First-principles data

Q: What does r2SCAN+rVV10 give for (Na, B)-codoped w-ZnO with Na on 16.7% and B on 16.7% of cation sites (stress-free, one quasi-random Zn32Na8B8O48 cell)?
A: The mean BEC of O perpendicular to c is -1.89 e and the Z*33(O), mean, with axis 3 along c is -1.99 e.